Relaxed structures from a DFT study of the reaction O-H* + Ti(C5Me5)(OMe)3 → O-Ti(OMe)3* + C5Me5H (first ligand exchange) on α-cristobalite SiO2(101) with 4.9 single silanols per nm²

They can include metastable forms, forms that only their symmetry keeps from distorting, and reference structures, such as a clean host or a free molecule. Many lattices were held, and may come from another functional. Learned potentials proposed many of the starting structures, and made any amorphous part.

A slab (16 H, 64 O and 32 Si atoms), relaxed in r2SCAN+rVV10 with the first 40 atoms held:
112
Lattice="12.8567 0 0 -2.0524 12.6918 0 0 0 27.5" pbc="T T F"
H 7.08 2.814 6
H 3.353 5.987 6
H -0.375 9.16 6
H 8.755 12.333 6
H 1.73 0.184 6.474
H 10.859 3.357 6.474
H 7.132 6.53 6.474
H 3.405 9.703 6.474
O 5.86 1.102 7.332
O 2.133 4.275 7.332
O 11.262 7.448 7.332
O 7.535 10.621 7.332
Si 6.589 2.542 7.355
Si 2.862 5.715 7.355
Si -0.866 8.888 7.355
Si 8.264 12.061 7.355
Si 2.254 0.294 7.843
O 9.266 0.518 7.774
Si 11.383 3.467 7.843
O 5.539 3.691 7.774
Si 7.656 6.64 7.843
O 1.812 6.864 7.774
Si 3.929 9.813 7.843
O 10.942 10.037 7.774
O 0 2.816 7.898
O 9.129 5.989 7.898
O 5.402 9.162 7.898
O 1.675 12.335 7.898
Si 5.232 0.017 8.345
O 2.383 1.84 8.29
Si 1.505 3.19 8.345
O 11.512 5.013 8.29
Si 10.634 6.363 8.345
O 7.785 8.186 8.29
Si 6.907 9.536 8.345
O 4.058 11.358 8.29
O 7.806 2.577 8.414
O 4.078 5.75 8.414
O 0.351 8.923 8.414
O 9.48 12.096 8.414
Si 1.646 8.065 8.85
Si 9.106 1.719 8.856
O 10.409 2.674 8.866
Si 5.377 4.894 8.855
O 6.681 5.848 8.867
O 2.955 9.014 8.869
Si 10.782 11.239 8.854
O -0.773 12.196 8.865
O 5.26 0.656 9.825
O 1.54 3.836 9.821
O 10.656 7.007 9.822
O 6.934 10.143 9.841
O 1.397 7.486 10.336
O 8.913 1.155 10.359
O 5.18 4.338 10.362
O 10.603 10.671 10.354
O 0.078 2.154 11.207
O 9.197 5.339 11.229
O 1.792 11.645 11.235
Si 4.6 0.386 11.268
Si 0.861 3.571 11.254
Si 9.987 6.756 11.264
O 5.463 8.514 11.299
Si 6.289 9.912 11.299
O 3.562 1.577 11.609
O -0.166 4.769 11.589
O 8.973 7.961 11.61
O 5.285 11.138 11.616
Si 9.394 1.366 11.894
Si 5.645 4.52 11.904
Si 1.906 7.659 11.861
Si 11.083 10.882 11.889
O 3.375 7.007 12.006
O 10.868 0.756 12.129
O 7.126 3.927 12.135
O -0.3 10.272 12.134
O 9.504 2.931 12.279
O 5.737 6.076 12.344
O 2.056 9.215 12.268
O -1.657 12.449 12.269
O 5.762 0.423 12.394
Si 12.415 1.133 12.363
O 2.016 3.58 12.387
Si 8.672 4.311 12.374
O 11.151 6.76 12.387
Si 4.885 7.448 12.368
O 7.444 9.916 12.429
Si 1.254 10.614 12.376
Si 3.33 2.708 12.748
Si -0.397 5.883 12.745
O 8.35 0.577 12.849
O 4.604 3.702 12.837
O 0.881 6.873 12.837
Si 8.787 9.073 12.784
O 10.028 10.109 12.831
Si 5.036 12.261 12.757
O -0.218 1.852 13.812
O 8.875 5.019 13.831
O 5.006 8.19 13.816
O 1.498 11.299 13.837
H 0.681 1.793 14.166
O 2.972 1.999 14.171
H 9.781 5.017 14.173
O -0.745 5.145 14.155
H 8.588 7.396 14.24
O 8.636 8.359 14.226
H 2.411 11.268 14.16
O 4.684 11.543 14.176
H 3.35 1.129 14.343
H -0.441 4.235 14.261
H 5.125 10.706 14.363
H 4.989 7.642 14.605

A slab (3 C, 24 H, 67 O, 32 Si and 1 Ti atoms), relaxed in r2SCAN+rVV10 with the first 40 atoms held:
127
Lattice="12.8567 0 0 -2.0524 12.6918 0 0 0 27.5" pbc="T T F"
H 7.08 2.814 6
H 3.353 5.987 6
H -0.375 9.16 6
H 8.755 12.333 6
H 1.73 0.184 6.474
H 10.859 3.357 6.474
H 7.132 6.53 6.474
H 3.405 9.703 6.474
O 5.86 1.102 7.332
O 2.133 4.275 7.332
O 11.262 7.448 7.332
O 7.535 10.621 7.332
Si 6.589 2.542 7.355
Si 2.862 5.715 7.355
Si -0.866 8.888 7.355
Si 8.264 12.061 7.355
Si 2.254 0.295 7.843
O 9.267 0.518 7.773
Si 11.383 3.467 7.843
O 5.539 3.691 7.773
Si 7.656 6.64 7.843
O 1.812 6.864 7.773
Si 3.929 9.813 7.843
O 10.941 10.037 7.773
O 0 2.816 7.898
O 9.129 5.989 7.898
O 5.402 9.162 7.898
O 1.675 12.335 7.898
Si 5.232 0.017 8.345
O 2.383 1.84 8.29
Si 1.505 3.19 8.345
O 11.512 5.013 8.29
Si 10.634 6.363 8.345
O 7.785 8.186 8.29
Si 6.907 9.536 8.345
O 4.058 11.358 8.29
O 7.806 2.577 8.414
O 4.078 5.75 8.414
O 0.351 8.923 8.414
O 9.481 12.096 8.414
Si 9.107 1.719 8.855
O 10.408 2.677 8.866
Si 5.379 4.892 8.853
O 6.681 5.849 8.865
Si 1.651 8.064 8.852
O 2.953 9.021 8.866
Si 10.78 11.238 8.853
O -0.774 12.194 8.866
O 5.22 0.68 9.815
O 1.523 3.838 9.82
O 10.659 7.008 9.822
O 6.916 10.181 9.826
O 1.46 7.463 10.339
O 10.582 10.659 10.349
O 8.937 1.145 10.36
O 5.198 4.316 10.352
O 0.077 2.176 11.25
O 9.186 5.359 11.235
Si 4.56 0.459 11.27
Si 0.849 3.602 11.26
Si 9.979 6.773 11.259
O 5.455 8.54 11.259
Si 6.254 9.948 11.274
O 1.737 11.727 11.262
O 3.553 1.668 11.632
O -0.18 4.808 11.579
O 8.964 7.985 11.584
O 5.243 11.16 11.623
Si 9.411 1.371 11.896
Si 5.667 4.547 11.886
Si 1.932 7.697 11.871
Si 11.077 10.864 11.88
O 3.401 7.08 12.135
O -0.31 10.247 12.106
O 10.879 0.77 12.177
O 7.135 3.931 12.157
O 5.795 6.117 12.241
O 2.061 9.266 12.204
O 5.768 0.511 12.348
O 9.516 2.941 12.259
O -1.663 12.431 12.254
Si 12.437 1.129 12.392
O 2.002 3.651 12.39
Si 8.682 4.317 12.378
O 11.132 6.79 12.396
Si 4.941 7.481 12.382
O 7.423 9.971 12.394
Si 1.237 10.647 12.375
Si -0.397 5.926 12.734
Si 8.743 9.1 12.742
Si 5.006 12.318 12.726
O 8.352 0.591 12.846
Si 3.325 2.799 12.781
O 4.612 3.784 12.845
O 0.873 6.923 12.826
O 10.021 10.088 12.837
O 8.922 5.001 13.841
O 1.522 11.266 13.824
O -0.151 1.795 13.857
O 5.15 8.139 13.858
H 0.774 1.786 14.153
O 2.967 2.154 14.216
H 9.836 4.969 14.161
O -0.744 5.198 14.152
H 6.061 8.139 14.187
O 8.392 8.366 14.154
O 4.608 11.656 14.171
H -0.334 4.341 14.321
H 8.753 7.482 14.295
H 4.929 10.781 14.428
H 3.658 1.632 14.7
H 6.231 2.111 14.703
O 4.869 0.751 15.447
Ti 2.426 11.636 15.39
H -0.708 12.022 15.49
C 5.997 1.583 15.636
H 6.871 0.997 15.935
O 3.462 10.332 16.095
H 3.06 8.32 16.258
H 5.778 2.323 16.413
O 1.03 11.564 16.509
C -0.222 12.209 16.457
H 1.951 0.6 16.588
C 3.193 9.2 16.895
H -0.86 11.823 17.256
H 2.29 9.355 17.495
H 4.042 9.024 17.563

A slab (3 C, 24 H, 67 O, 32 Si and 1 Ti atoms), relaxed in r2SCAN+rVV10 with the first 40 atoms held:
127
Lattice="12.8567 0 0 -2.0524 12.6918 0 0 0 27.5" pbc="T T F"
H 7.08 2.814 6
H 3.353 5.987 6
H -0.375 9.16 6
H 8.755 12.333 6
H 1.73 0.184 6.474
H 10.859 3.357 6.474
H 7.132 6.53 6.474
H 3.405 9.703 6.474
O 5.86 1.102 7.332
O 2.133 4.275 7.332
O 11.262 7.448 7.332
O 7.535 10.621 7.332
Si 6.589 2.542 7.355
Si 2.862 5.715 7.355
Si -0.866 8.888 7.355
Si 8.264 12.061 7.355
Si 2.254 0.295 7.843
O 9.267 0.518 7.773
Si 11.383 3.467 7.843
O 5.539 3.691 7.773
Si 7.656 6.64 7.843
O 1.812 6.864 7.773
Si 3.929 9.813 7.843
O 10.941 10.037 7.773
O 0 2.816 7.898
O 9.129 5.989 7.898
O 5.402 9.162 7.898
O 1.675 12.335 7.898
Si 5.232 0.017 8.345
O 2.383 1.84 8.29
Si 1.505 3.19 8.345
O 11.512 5.013 8.29
Si 10.634 6.363 8.345
O 7.785 8.186 8.29
Si 6.907 9.536 8.345
O 4.058 11.358 8.29
O 7.806 2.577 8.414
O 4.078 5.75 8.414
O 0.351 8.923 8.414
O 9.481 12.096 8.414
Si 9.108 1.719 8.855
O 10.408 2.677 8.865
Si 5.379 4.893 8.854
O 6.681 5.849 8.865
Si 1.65 8.064 8.852
O 2.953 9.021 8.866
Si 10.778 11.238 8.853
O -0.774 12.191 8.867
O 5.219 0.642 9.837
O 1.522 3.846 9.814
O 10.659 7.009 9.822
O 6.939 10.186 9.818
O 1.459 7.469 10.343
O 10.558 10.666 10.347
O 8.936 1.148 10.359
O 5.197 4.327 10.358
O 0.096 2.16 11.234
O 9.188 5.354 11.232
O 5.448 8.539 11.21
Si 6.25 9.948 11.249
Si 4.578 0.435 11.307
Si 0.85 3.596 11.251
Si 9.979 6.768 11.258
O 1.719 11.722 11.325
O -0.193 4.788 11.577
O 8.96 7.977 11.585
O 5.242 11.164 11.572
O 3.59 1.666 11.658
Si 9.405 1.371 11.896
Si 5.665 4.559 11.893
Si 1.924 7.691 11.878
Si 11.052 10.858 11.879
O 3.402 7.091 12.136
O -0.342 10.217 12.082
O 10.88 0.776 12.167
O 7.131 3.942 12.165
O 5.795 6.132 12.247
O 2.038 9.257 12.239
O 9.509 2.94 12.265
O -1.671 12.421 12.269
O 5.772 0.452 12.401
Si 12.438 1.128 12.383
O 2.011 3.658 12.369
Si 8.682 4.319 12.381
O 11.134 6.785 12.392
Si 4.943 7.498 12.353
O 7.401 9.954 12.387
Si 1.192 10.625 12.404
Si -0.404 5.908 12.732
Si 8.724 9.091 12.739
Si 5.036 12.269 12.743
O 8.352 0.586 12.84
Si 3.328 2.81 12.784
O 0.875 6.896 12.824
O 9.995 10.087 12.839
O 4.609 3.804 12.856
O -0.154 1.818 13.839
O 8.926 5.013 13.839
O 5.172 8.207 13.81
O 1.392 11.204 13.885
H 0.774 1.829 14.129
O -0.757 5.178 14.147
H 6.088 8.195 14.128
O 8.361 8.355 14.149
O 2.93 2.188 14.219
H 9.841 4.981 14.158
H 4.897 10.55 14.159
O 4.794 11.512 14.165
H -0.371 4.308 14.303
H 8.717 7.469 14.289
H 3.59 1.644 14.724
H 6.153 1.931 14.812
H -1.046 12.21 15.148
O 4.669 0.681 15.502
Ti 1.967 11.658 15.567
C 5.874 1.391 15.725
H 6.682 0.705 15.99
H 3.909 8.698 16.046
C -0.779 12.374 16.2
H 1.334 0.762 16.387
O 3.014 10.512 16.408
H 5.726 2.115 16.533
O 0.446 11.748 16.515
H 4.986 9.99 16.636
C 3.985 9.552 16.724
H -1.567 11.952 16.83
H 3.839 9.211 17.754

A slab (3 C, 24 H, 67 O, 32 Si and 1 Ti atoms), relaxed in r2SCAN+rVV10 with the first 40 atoms held:
127
Lattice="12.8567 0 0 -2.0524 12.6918 0 0 0 27.5" pbc="T T F"
H 7.08 2.814 6
H 3.353 5.987 6
H -0.375 9.16 6
H 8.755 12.333 6
H 1.73 0.184 6.474
H 10.859 3.357 6.474
H 7.132 6.53 6.474
H 3.405 9.703 6.474
O 5.86 1.102 7.332
O 2.133 4.275 7.332
O 11.262 7.448 7.332
O 7.535 10.621 7.332
Si 6.589 2.542 7.355
Si 2.862 5.715 7.355
Si -0.866 8.888 7.355
Si 8.264 12.061 7.355
Si 2.254 0.295 7.843
O 9.267 0.518 7.773
Si 11.383 3.467 7.843
O 5.539 3.691 7.773
Si 7.656 6.64 7.843
O 1.812 6.864 7.773
Si 3.929 9.813 7.843
O 10.941 10.037 7.773
O 0 2.816 7.898
O 9.129 5.989 7.898
O 5.402 9.162 7.898
O 1.675 12.335 7.898
Si 5.232 0.017 8.345
O 2.383 1.84 8.29
Si 1.505 3.19 8.345
O 11.512 5.013 8.29
Si 10.634 6.363 8.345
O 7.785 8.186 8.29
Si 6.907 9.536 8.345
O 4.058 11.358 8.29
O 7.806 2.577 8.414
O 4.078 5.75 8.414
O 0.351 8.923 8.414
O 9.481 12.096 8.414
Si 1.646 8.063 8.846
Si 10.781 11.239 8.848
Si 9.107 1.72 8.853
O 10.408 2.676 8.865
Si 5.378 4.893 8.857
O 6.682 5.847 8.865
O 2.953 9.016 8.869
O -0.773 12.193 8.866
O 5.252 0.678 9.817
O 1.548 3.831 9.824
O 10.649 7.002 9.827
O 6.932 10.145 9.841
O 1.4 7.462 10.324
O 10.581 10.657 10.34
O 8.94 1.135 10.353
O 5.184 4.34 10.363
O 0.117 2.139 11.222
O 1.822 11.643 11.198
Si 4.606 0.396 11.265
Si 0.895 3.56 11.269
O 9.234 5.331 11.268
Si 10.013 6.752 11.286
O 5.509 8.477 11.303
Si 6.314 9.88 11.306
O -0.134 4.754 11.616
O 3.574 1.568 11.659
O 8.999 7.953 11.653
O 5.295 11.092 11.656
Si 1.94 7.636 11.835
Si 9.45 1.349 11.878
Si 5.679 4.516 11.898
Si -1.735 10.853 11.853
O 3.408 6.986 11.972
O -0.265 10.208 12.02
O 10.919 0.732 12.123
O 7.155 3.892 12.093
O 2.107 9.197 12.219
O -1.596 12.416 12.236
O 9.545 2.911 12.261
O 5.787 6.069 12.341
Si 1.279 10.585 12.306
O 5.804 0.429 12.359
Si 12.473 1.097 12.364
O 2.049 3.568 12.401
Si 8.692 4.28 12.381
O 11.197 6.76 12.388
Si 4.908 7.424 12.388
O 7.48 9.913 12.425
Si 5.071 12.278 12.724
O 8.405 0.556 12.836
Si 3.366 2.713 12.799
O 4.654 3.695 12.843
Si -0.357 5.882 12.758
O 0.923 6.874 12.838
Si 8.83 9.088 12.804
O 10.089 10.101 12.837
O -0.151 1.771 13.83
O 1.534 11.245 13.75
O 8.83 4.923 13.866
O 5.027 8.046 13.878
H 0.756 1.727 14.17
O 3.022 2.07 14.241
H 9.727 5.062 14.2
O -0.689 5.176 14.186
H 4.385 8.68 14.248
O 4.7 11.625 14.192
H -0.366 4.277 14.318
O 8.731 8.452 14.286
H 8.136 7.707 14.412
H 5.195 10.852 14.493
H 3.667 1.488 14.702
H 6.204 1.939 14.73
Ti 2.548 11.401 15.258
O 4.934 0.507 15.515
O 3.511 9.817 15.538
H -0.442 10.474 15.465
C 6.004 1.417 15.674
H 2.313 8.138 15.805
H 6.917 0.903 15.987
C 3.076 8.721 16.336
H 5.734 2.158 16.432
O 1.254 11.116 16.449
H 3.93 8.068 16.54
C -0.018 10.515 16.476
H 0.049 9.496 16.872
H -0.682 11.1 17.119
H 2.657 9.071 17.284

A slab (3 C, 24 H, 67 O, 32 Si and 1 Ti atoms), relaxed in r2SCAN+rVV10 with the first 40 atoms held:
127
Lattice="12.8567 0 0 -2.0524 12.6918 0 0 0 27.5" pbc="T T F"
H 7.08 2.814 6
H 3.353 5.987 6
H -0.375 9.16 6
H 8.755 12.333 6
H 1.73 0.184 6.474
H 10.859 3.357 6.474
H 7.132 6.53 6.474
H 3.405 9.703 6.474
O 5.86 1.102 7.332
O 2.133 4.275 7.332
O 11.262 7.448 7.332
O 7.535 10.621 7.332
Si 6.589 2.542 7.355
Si 2.862 5.715 7.355
Si -0.866 8.888 7.355
Si 8.264 12.061 7.355
Si 2.254 0.294 7.843
O 9.266 0.518 7.774
Si 11.383 3.467 7.843
O 5.539 3.691 7.774
Si 7.656 6.64 7.843
O 1.812 6.864 7.774
Si 3.929 9.813 7.843
O 10.942 10.037 7.774
O 0 2.816 7.898
O 9.129 5.989 7.898
O 5.402 9.162 7.898
O 1.675 12.335 7.898
Si 5.232 0.017 8.345
O 2.383 1.84 8.29
Si 1.505 3.19 8.345
O 11.512 5.013 8.29
Si 10.634 6.363 8.345
O 7.785 8.186 8.29
Si 6.907 9.536 8.345
O 4.058 11.358 8.29
O 7.806 2.577 8.414
O 4.078 5.75 8.414
O 0.351 8.923 8.414
O 9.48 12.096 8.414
Si 10.774 11.238 8.848
Si 9.11 1.721 8.851
O 10.409 2.68 8.865
Si 5.378 4.891 8.854
O 6.68 5.847 8.867
Si 1.65 8.065 8.853
O 2.954 9.02 8.868
O -0.773 12.186 8.869
O 5.251 0.638 9.843
O 1.529 3.844 9.814
O 10.679 7.011 9.82
O 6.921 10.167 9.831
O 5.188 4.303 10.349
O 10.509 10.662 10.333
O 8.954 1.149 10.353
O 1.454 7.488 10.352
O 0.146 2.12 11.234
O 9.211 5.334 11.198
O 1.762 11.655 11.242
Si 4.612 0.376 11.305
Si 0.884 3.563 11.258
Si 10.003 6.745 11.253
O 5.486 8.509 11.274
Si 6.277 9.925 11.288
O -0.167 4.74 11.608
O 8.981 7.944 11.594
O 5.274 11.135 11.648
O 3.602 1.582 11.685
Si 11.051 10.826 11.847
Si 9.44 1.374 11.883
Si 5.681 4.51 11.88
Si 1.932 7.675 11.888
O -0.341 10.16 11.947
O 7.16 3.905 12.112
O 3.406 7.064 12.119
O 10.91 0.761 12.15
O 5.793 6.077 12.248
O 9.562 2.943 12.255
Si 8.701 4.304 12.348
O 2.034 9.235 12.3
Si 1.167 10.6 12.319
O -1.647 12.379 12.265
O 5.766 0.353 12.441
Si 12.47 1.092 12.38
O 2.062 3.622 12.358
O 11.154 6.744 12.391
Si 4.95 7.448 12.382
O 7.455 9.93 12.397
Si -0.385 5.874 12.746
O 8.37 0.624 12.824
Si 3.358 2.75 12.788
O 0.889 6.868 12.833
Si 8.762 9.054 12.755
O 10.042 10.045 12.846
Si 5.092 12.263 12.803
O 4.656 3.72 12.852
O -0.121 1.772 13.839
O 8.913 5.018 13.804
O 1.233 11.288 13.774
O 5.114 8.08 13.871
H 0.809 1.798 14.122
H 9.818 4.975 14.148
O 2.925 2.158 14.228
O -0.732 5.162 14.172
H 8.681 7.378 14.23
H 6.017 8.253 14.17
O 8.447 8.314 14.171
H -0.37 4.28 14.319
O 5.055 11.643 14.289
H 4.47 10.921 14.565
H 3.507 1.561 14.755
H 5.886 1.89 15.19
H -1.31 10.624 15.377
Ti 1.794 11.492 15.487
H 3.321 8.247 15.631
O 4.434 0.519 15.703
O 3.085 10.283 15.809
C 5.621 1.233 16.026
H 6.45 0.545 16.201
C 3.206 9.003 16.411
C -1.029 10.91 16.397
O 0.359 11.154 16.481
H -1.582 11.81 16.681
H 5.442 1.841 16.917
H 2.323 8.784 17.019
H 4.095 8.991 17.048
H -1.294 10.098 17.08

A slab (3 C, 24 H, 67 O, 32 Si and 1 Ti atoms), relaxed in r2SCAN+rVV10 with the first 40 atoms held:
127
Lattice="12.8567 0 0 -2.0524 12.6918 0 0 0 27.5" pbc="T T F"
H 7.08 2.814 6
H 3.353 5.987 6
H -0.375 9.16 6
H 8.755 12.333 6
H 1.73 0.184 6.474
H 10.859 3.357 6.474
H 7.132 6.53 6.474
H 3.405 9.703 6.474
O 5.86 1.102 7.332
O 2.133 4.275 7.332
O 11.262 7.448 7.332
O 7.535 10.621 7.332
Si 6.589 2.542 7.355
Si 2.862 5.715 7.355
Si -0.866 8.888 7.355
Si 8.264 12.061 7.355
Si 2.254 0.294 7.843
O 9.266 0.518 7.774
Si 11.383 3.467 7.843
O 5.539 3.691 7.774
Si 7.656 6.64 7.843
O 1.812 6.864 7.774
Si 3.929 9.813 7.843
O 10.942 10.037 7.774
O 0 2.816 7.898
O 9.129 5.989 7.898
O 5.402 9.162 7.898
O 1.675 12.335 7.898
Si 5.232 0.017 8.345
O 2.383 1.84 8.29
Si 1.505 3.19 8.345
O 11.512 5.013 8.29
Si 10.634 6.363 8.345
O 7.785 8.186 8.29
Si 6.907 9.536 8.345
O 4.058 11.358 8.29
O 7.806 2.577 8.414
O 4.078 5.75 8.414
O 0.351 8.923 8.414
O 9.48 12.096 8.414
Si 10.777 11.238 8.847
Si 9.108 1.719 8.853
O 10.409 2.676 8.867
Si 5.378 4.894 8.856
O 6.682 5.848 8.867
Si 1.646 8.066 8.852
O 2.956 9.015 8.869
O -0.773 12.19 8.868
O 5.252 0.643 9.833
O 1.549 3.83 9.825
O 10.655 6.997 9.829
O 6.954 10.147 9.837
O 1.402 7.504 10.347
O 10.536 10.659 10.332
O 8.935 1.142 10.355
O 5.186 4.342 10.366
O 0.131 2.111 11.208
Si 4.623 0.364 11.292
Si 0.894 3.539 11.265
O 9.231 5.312 11.25
Si 10.012 6.732 11.282
O 5.503 8.485 11.28
Si 6.319 9.886 11.292
O 1.809 11.627 11.259
O -0.147 4.721 11.618
O 5.302 11.097 11.625
O 3.599 1.554 11.665
O 8.991 7.925 11.651
Si 11.092 10.833 11.84
Si 9.44 1.342 11.882
Si 5.668 4.518 11.903
Si 1.927 7.65 11.87
O -0.301 10.167 11.948
O 3.402 7.01 11.986
O 10.915 0.732 12.115
O 7.145 3.903 12.118
O -1.61 12.391 12.242
O 9.534 2.904 12.279
O 2.058 9.197 12.336
Si 1.211 10.582 12.348
O 5.818 0.392 12.386
Si 12.471 1.079 12.353
O 2.046 3.549 12.399
Si 8.69 4.277 12.379
O 5.762 6.069 12.356
O 11.187 6.73 12.394
Si 4.91 7.441 12.373
O 7.468 9.884 12.427
O 8.406 0.549 12.842
Si 3.367 2.699 12.791
O 4.644 3.695 12.847
Si -0.364 5.851 12.758
O 0.916 6.838 12.841
Si 8.817 9.06 12.802
O 10.067 10.082 12.835
Si 5.091 12.232 12.755
O -0.153 1.768 13.816
O 1.306 11.321 13.781
O 8.853 4.948 13.855
O 5.017 8.083 13.864
H 5.021 9.045 13.942
H 0.753 1.71 14.155
O 3.022 2.053 14.237
O -0.698 5.133 14.183
H 9.761 5.051 14.174
O 4.868 11.499 14.184
H -0.403 4.219 14.28
H 8.271 7.549 14.342
O 8.71 8.404 14.276
H 3.642 1.41 14.63
H 1.585 10.829 14.579
H 6.176 2.344 14.671
O 5.18 0.756 15.554
H 2.949 8.45 15.637
C 5.881 1.995 15.666
Ti 3.883 11.795 15.699
O 2.644 10.476 15.925
H 5.217 2.737 16.118
H 6.774 1.887 16.29
C 2.62 9.143 16.418
H 7.031 11.395 16.388
H 1.598 8.893 16.714
O 5.091 11.758 16.993
H 3.279 9.045 17.286
C 6.469 11.682 17.284
H 6.824 12.655 17.636
H 6.634 10.938 18.067
